Computed values

Compound & System & Method & Remark & E_act (adsorbed reactants → TS) [eV] & TS energy relative to isolated reactants [eV] & Activation barrier for the reverse reaction, starting from the adsorbed products [eV] \\
\hline
α-cristobalite SiO2(101) slab with 4.9 single Si–OH groups per square nanometer of surface & reaction O-InMe2* + tBuOH → O-InMe(OtBu)* + CH4 (co-reactant's ligand exchange; following O-H* + InMe3 → O-InMe2* + CH4; the grafted In is bonded to one O and one OH of the surface), cell area 1.63 nm² & HSE06-D3(BJ)//r2SCAN+rVV10 & r2SCAN+rVV10 missed its lab check on barriers & 1.37 & 0.31 & 1.53 \\